- unsupported 6-cation-layer Hf0.5Zr0.5O2 (001) slab cleaved from the centrosymmetric orthorhombic Pbcn phase, orientation given in the axes of a 5.0 × 5.7 × 5.2 Å cell, Hf planes alternating with Zr planes, both faces clean: HSE06 on r²SCAN+rVV10 geometries (remark: not checked against measurements) surface energy (mean of both faces) 1.58 J m-2, energy difference E − E_m (m: bulk monoclinic P21/c phase) 548.1 meV per cation, polymorph energy of the bulk from which the slab was cut, measured from the monoclinic (P21/c) bulk 84.5 meV per cation, magnitude of the vacuum-level step across the film 0.00 eV